When BeZn3Cd2S4Se2 in P1 is calculated with r²SCAN, the mean interatomic distance between zinc and its 4 nearest neighbouring atoms is 2.365 Å. We ran r²SCAN on ZnHgWO4 in #9 and found that its mean interatomic distance between zinc and its 4 nearest neighbouring atoms is 2.094 Å and its mean interatomic distance between mercury and its 4 nearest neighbouring atoms is 2.669 Å. We ran HSE06 on Zn2SSe in #8 and found that its mean interatomic distance between zinc and its 4 nearest neighbouring atoms is 2.410 Å. We ran r²SCAN on Zn3CdP8 in #1 and found that its mean interatomic distance between zinc and its 4 nearest neighbouring atoms is 2.392 Å. We ran HSE06 on MgZn2CdSTe3 in #6 and found that its mean interatomic distance between zinc and its 4 nearest neighbouring atoms is 2.628 Å and its mean interatomic distance between cadmium and its 4 nearest neighbouring atoms is 2.719 Å. When ZnGePAs in #9 is calculated with HSE06, the mean interatomic distance between zinc and its 4 nearest neighbouring atoms is 2.424 Å. We ran HSE06 on Zn3CdSSe2Te in Cm and found that its mean interatomic distance between zinc and its 4 nearest neighbouring atoms is 2.510 Å and its mean interatomic distance between cadmium and its 4 nearest neighbouring atoms is 2.625 Å. When NaZn2AlSe3S in #8 is calculated with r²SCAN, the mean interatomic distance between zinc and its 4 nearest neighbouring atoms is 2.460 Å. When MgZnHg4S5Se in #8 is calculated with r²SCAN, the mean interatomic distance between zinc and its 4 nearest neighbouring atoms is 2.369 Å and the mean interatomic distance between mercury and its 4 nearest neighbouring atoms is 2.580 Å. We ran r²SCAN on ZnCd3Sb4P4 in P1 and found that its mean interatomic distance between zinc and its 4 nearest neighbouring atoms is 2.627 Å. We ran PBEsol on MgZnCdSe3 in #4 and found that its mean interatomic distance between zinc and its 4 nearest neighbouring atoms is 2.444 Å and its mean interatomic distance between cadmium and its 4 nearest neighbouring atoms is 2.634 Å. We ran r²SCAN on Zn2Hg2SSe2Te in Pmm2 and found that its mean interatomic distance between zinc and its 4 nearest neighbouring atoms is 2.494 Å. When CdMgZnSSe2 in #9 is calculated with HSE06, the mean interatomic distance between zinc and its 4 nearest neighbouring atoms is 2.448 Å and the mean interatomic distance between magnesium and its 4 nearest neighbouring atoms is 2.539 Å. When BeZnGe2P2As2 in #1 is calculated with HSE06, the mean interatomic distance between zinc and its 4 nearest neighbouring atoms is 2.397 Å. We ran r²SCAN on Zn2Cd3S3Te2 in #5 and found that its mean interatomic distance between zinc and its 4 nearest neighbouring atoms is 2.439 Å and its mean interatomic distance between cadmium and its 4 nearest neighbouring atoms is 2.684 Å. We ran r²SCAN on Mg2Zn2CdO5 in #8 and found that its mean interatomic distance between zinc and its 4 nearest neighbouring atoms is 1.981 Å and its mean interatomic distance between cadmium and its 4 nearest neighbouring atoms is 2.186 Å. We ran r²SCAN on Sr2Zn3NiSi4N2 in #21 and found that its mean interatomic distance between zinc and its 4 nearest neighbouring atoms is 2.447 Å. We ran r²SCAN on K2Li2MgZnTe4 in #8 and found that its mean interatomic distance between zinc and its 4 nearest neighbouring atoms is 2.746 Å and its mean interatomic distance between magnesium and its 4 nearest neighbouring atoms is 2.834 Å. We ran HSE06 on Zn2Cd3S2Te3 in #44 and found that its mean interatomic distance between zinc and its 4 nearest neighbouring atoms is 2.584 Å.